DFT results

Calculations on TaSi7C4Ge4 (space group P3m1) with rev-vdW-DF2 yield an E_form of 0.17 eV/atom.

With revTPSS, we obtain for HfAgGa2 (space group P4/mmm) a density of states within about 0.2 eV of the Fermi energy of 0.320 states/eV per atom and a mean Fermi velocity ⟨vF⟩ of 7.217 10⁵ m/s.

Calculations on TiMo2Co2Si3 (space group Cmcm) (at 4 GPa) with PBEsol yield a calculated bandgap energy of 0.00 eV.

Calculations on InB₄Sb₅ (space group R3m) with MACE-MPA-0 (machine-learned potential) (remark: without LO-TO splitting) yield a highest optical phonon frequency at Γ of 492 cm⁻¹.

Calculations on Pb₄SSeTe₂ (space group Pmm2) with GFN1-xTB (tight binding) (remark: without LO-TO splitting) yield a highest optical phonon frequency at Γ of 233 cm⁻¹.

With PBEsol, we obtain for Ba₂LaNbO₆ (space group C2/m) ((100)-plane biaxial strain: +2%, cell clamped out of plane) a calculated direct band gap of 2.945 eV.

With rev-vdW-DF2, we obtain for SnPO₃ (space group C2/m) an electron effective mass m* of 0.54 m_e.

Calculations on Cd5Al3 (space group Amm2) (-1% biaxial strain in the (001) plane) with LDA yield a density of states within about 0.2 eV of the Fermi energy of 0.353 states/eV per atom.